{"compound": "LiBi₂NbO₆", "space_group": "Pm", "method": "DFT (PBEsol)", "Bi–neighbour distance averaged over the 5 closest atoms [Å]": 2.330}